## Pt(111) (clean surface), reaction Ru(tmm)(CO)3 → C7H5O3Ru* + H* (by C-H scission; Ru(tmm)(CO)3 = tricarbonyl(trimethylenemethane)ruthenium) at a full inhibitor layer of pyridine (bound by pyridine → C5H4N* + ½ H2; 4.2 per nm²), less one molecule per cell,, 1.67 nm² cell, gas at 10 Pa
transition-state theory on r2SCAN+rVV10 results
remark: not checked against measurements; from a constrained structure, not a true saddle; the inhibitors move aside, over an unknown barrier; the rate leaves out the wait in a deeper state, so may be far too fast; the top may be a constrained point on the way into the layer; with estimated vibrations
log10 of the net turnover frequency in s⁻¹ at 150 °C, neglecting competing reactions: -2.4
log10 of the net turnover frequency in s⁻¹ at 250 °C, neglecting competing reactions: -2.3
log10 of the net turnover frequency in s⁻¹ at 350 °C, neglecting competing reactions: -2.1

## amorphous HfO2 with 6.7 OH per nm², tetrakis(dimethylamido)hafnium adsorbed on a full inhibitor layer of p-toluidine (bound by toluidine + OH* → C7H8N* + H2O; 4.2 per nm²), less one molecule per cell,, 1.19 nm² cell, gas at 10 Pa
transition-state theory on ωB97M-V//r2SCAN+rVV10 results
remark: not checked against measurements; one patch of a glass that a learned potential made; with estimated vibrations
lg θ$_{eq}$ for molecular adsorption at 250 °C, with no reactions considered: -5.3

## hydroxylated monoclinic ZrO2(-111), with 4.5 bridging OH per nm², carrying the product of Ru(chd)(CO)3 → Ru(chd)(CO)2* + CO, reaction Ru(chd)(CO)2* + H2 → RuH(CO)2(chd·H)*, 1.33 nm² cell, gas at 10 Pa
transition-state theory on optB88-vdW//r2SCAN+rVV10 results
remark: not checked against measurements; other bonds change too; the adsorbed and transition states count from slightly different forms of the surface; the reference surface relaxed to a lower form; the saddle may be that of another motion; with estimated vibrations
log k (base 10, k in s⁻¹) for the surface reaction from the adsorbed state at 250 °C: 3.9

## Mo(110) (clean surface), reaction C6H5* + H2 → C6H6 + H* at a full inhibitor layer of C6H6 (bound by C6H6 → C6H5* + ½ H2; 2.6 per nm²), 1.54 nm² cell
rev-vdW-DF2//r2SCAN+rVV10 results
remark: r2SCAN+rVV10 missed its lab check on layers' densities and losses
ΔE$_{r}$ for forming the adsorbed products from the non-interacting reactants: -1.01 eV
reaction energy from the separated reactants to the separated products: 1.01 eV
ΔE, separated reactants → separated products, annealed surface: 0.89 eV
E$_{des}$ of the gaseous product: 2.02 eV

## clean TiN (100) facet, inhibitor layer of phenol (bound by phenol → C6H5O* + ½ H2), 1.78 nm² cell, 0.6 molecules per nm²
r2SCAN+rVV10 results
remark: its electronic state is in doubt
θ$_{vdW}$: 0.21
largest gap diameter: 11.5 Å
mean vertical distance from the surface to the molecules' topmost atoms: 3.1 Å

## β-Si$_{3}$N$_{4}$(0001) with mixed OH/NH termination (6.0 and 6.0 groups per nm², respectively), reaction O-H* + MoCl5 → O-MoCl4* + HCl at a full inhibitor layer of bis(dimethylamino)dimethylsilane (bound by SiMe2(NMe2)2 + H* → SiC4H12N* + C2H7N; 2.0 per nm²), 1.50 nm² cell
rev-vdW-DF2//r2SCAN+rVV10 results
remark: not checked against measurements; the slab has a lower form
saddle-point energy relative to the isolated reactants: 1.91 eV
energy barrier with respect to the adsorbed state: 2.52 eV
change in transition-state energy due to the inhibitor (inhibited − uninhibited, most favorable site on each): 1.70 eV
reaction energy from the separated reactants to the separated products: 1.36 eV

## bare Ru(0001), bis(ethylcyclopentadienyl)ruthenium adsorbed on a full inhibitor layer of 1-hexene (bound by BuCHCH2 → C6H11* + ½ H2; 4.4 per nm²), less one molecule per cell,, 1.57 nm² cell
transition-state theory on r2SCAN+rVV10 results
remark: not checked against measurements; with estimated vibrations
k$_{B}$ T² d ln k$_{des}$/dT for molecular desorption at 250 °C: 0.88 eV
log10(ν$_{des}$ / s⁻¹) for desorption of the intact molecule at 250 °C: 18.2
log10 of the rate coefficient for molecular desorption in s⁻¹ at 150 °C: 7.7
log10 of the rate coefficient for molecular desorption in s⁻¹ at 250 °C: 9.7
log10 of the rate coefficient for molecular desorption in s⁻¹ at 350 °C: 11.1

## disordered RuO2 layer on Ru(0001), with 3.8 OH per nm² (a model of ruthenium's native oxide), reaction Mo(NMe2)4 → C8H23MoN4* + H* (by C-H scission; Mo(NMe2)4 = tetrakis(dimethylamido)molybdenum), 1.57 nm² cell
optB88-vdW//r2SCAN+rVV10 results
remark: r2SCAN+rVV10 missed its lab check on barriers; includes a change of the surface's moments; includes a rearrangement of the surface; its electronic state is in doubt; one patch of a glass that a learned potential made
energy barrier with respect to the adsorbed state: 0.90 eV

## a-SiO$_{2}$ with an OH site density of 4.1 sites/nm², reaction O-H* + Ru(EtCp)2 → O-Ru(EtCp)* + EtCpH (Ru(EtCp)2 = bis(ethylcyclopentadienyl)ruthenium) at a full inhibitor layer of (dimethylamino)dimethyl(3,3,3-trifluoropropyl)silane (bound by SiMe2(C2H4CF3)(NMe2) + H* → SiC5H10F3* + C2H7N; 2.1 per nm²), less one molecule per cell,, 1.45 nm² cell
ωB97M-V//r2SCAN+rVV10 results
remark: not checked against measurements; from a constrained structure, not a true saddle; one patch of a glass that a learned potential made; the slab has a lower form
saddle-point energy relative to the isolated reactants: 1.59 eV
energy barrier with respect to the adsorbed state: 2.87 eV

## W(110) (clean surface), reaction Hf(NMe2)4 → C8H23HfN4* + H* (by C-H scission; Hf(NMe2)4 = tetrakis(dimethylamido)hafnium) at a full inhibitor layer of aniline (bound by aniline → C6H6N* + ½ H2; 2.7 per nm²), 1.48 nm² cell, gas at 10 Pa
transition-state theory on r2SCAN+rVV10 results
remark: not checked against measurements; an unconfirmed saddle; the inhibitors move aside, over an unknown barrier; with estimated vibrations
log10(A / s⁻¹) for the reaction from the adsorbed state at 250 °C: 8.5
log k (base 10, k in s⁻¹) for the surface reaction from the adsorbed state at 250 °C: 0.8

## bare cubic-phase TaN(100) with a distortion, reaction [C2H3O2]* + Ta(NMe2)5 → NMe2* + [C2H3O2]Ta(NMe2)4* (Ta(NMe2)5 = pentakis(dimethylamido)tantalum) at a full inhibitor layer of acetic acid (bound by AcOH → C2H3O2* + ½ H2; 5.2 per nm²), 1.54 nm² cell
rev-vdW-DF2//r2SCAN+rVV10 results
remark: not checked against measurements; a structure isn't fully relaxed; from a constrained structure, not a true saddle; its electronic state is in doubt; the ideal slab's distortion is peculiar to this cell
energy barrier with respect to the adsorbed state: 4.42 eV

## a-InGaZnO$_{4}$ with an OH site density of 6.9 sites/nm², (1-ethyl-1,4-cyclohexadiene)(ethylbenzene)ruthenium adsorbed, 1.16 nm² cell, gas at 10 Pa
transition-state theory on optB88-vdW//r2SCAN+rVV10 results
remark: not checked against measurements; crowded by its periodic images; one patch of a glass that a learned potential made; the slab has a lower form
lg θ$_{eq}$ for molecular adsorption at 250 °C, with no reactions considered: -2.1

## amorphous Si2N2O with 1.7 NH2, 3.4 OH and 3.4 NH per nm², reaction N-H* + Ru(EtCp)2 → N-Ru(EtCp)* + EtCpH (Ru(EtCp)2 = bis(ethylcyclopentadienyl)ruthenium) at a full inhibitor layer of (dimethylamino)trimethylsilane (bound by SiMe3(NMe2) + H* → SiC3H9* + C2H7N; 2.5 per nm²), 1.18 nm² cell, gas at 10 Pa
transition-state theory on ωB97M-V//r2SCAN+rVV10 results
remark: not checked against measurements; a higher saddle may lie on the way; from a constrained structure, not a true saddle; its edge-sharing tetrahedra may be unusually reactive; one patch of a glass that a learned potential made; the slab has a lower form; with estimated vibrations
activation energy of the reaction from the adsorbed state, from the local Arrhenius slope at 250 °C: 3.49 eV
log k (base 10, k in s⁻¹) for the surface reaction from the adsorbed state at 250 °C: -20.8
log10 of the reverse rate constant in s⁻¹ at 250 °C: 11.0
log10 of the reactive uptake coefficient at 250 °C: -32.6

## Cu(111) (clean surface), reaction HfCp2Me2 → HfC11H13* + CH3* (HfCp2Me2 = bis(cyclopentadienyl)dimethylhafnium) at a full inhibitor layer of pyridine (bound by pyridine → C5H4N* + ½ H2; 4.7 per nm²), 1.48 nm² cell, gas at 10 Pa
transition-state theory on optB88-vdW//r2SCAN+rVV10 results
remark: not checked against measurements; a structure isn't fully relaxed; a surface atom is drawn up, over an unknown barrier; from a constrained structure, not a true saddle; the inhibitors move aside, over an unknown barrier; with estimated vibrations
activation energy of the reaction from the adsorbed state, from the local Arrhenius slope at 250 °C: 4.77 eV
log k (base 10, k in s⁻¹) for the surface reaction from the adsorbed state at 250 °C: -34.0
log10 of the reactive uptake coefficient at 250 °C: -45.4

## Si-OH/Ge-H-terminated Si$_{0.5}$Ge$_{0.5}$(100), every dimer having OH on its Si and H on its Ge, on alternate sides of the row, reaction O-H* + MoO2Cl2 → O-MoOCl2(OH)*, 1.22 nm² cell
r2SCAN+rVV10 results
remark: this method missed its lab check on barriers; one random arrangement of the alloy
saddle-point energy relative to the isolated reactants: 0.04 eV

## hydroxylated h-La$_{2}$O$_{3}$(0001) with 10.0 OH nm⁻², reaction MoCl5 → MoCl4* + Cl* at a full inhibitor layer of aniline (bound by aniline + OH* → C6H6N* + H2O; 3.3 per nm²), less one molecule per cell,, 1.20 nm² cell, gas at 10 Pa
transition-state theory on HSE06-D3(BJ)//r2SCAN+rVV10 results
remark: not checked against measurements; a product has no bond to the surface, and might desorb; a surface atom is drawn up, over an unknown barrier; from a constrained structure, not a true saddle; other bonds change too; the adsorbed precursor is ionized, so this holds only at about one per cell; the slab has a lower form; the surface has many forms, and lower ones may exist; with estimated vibrations
log10 of the net turnover frequency in s⁻¹ at 250 °C, neglecting competing reactions: 4.1
log10 of the net turnover frequency in s⁻¹ at 400 °C, neglecting competing reactions: 4.1
log10 of the net turnover frequency in s⁻¹ at 550 °C, neglecting competing reactions: 4.0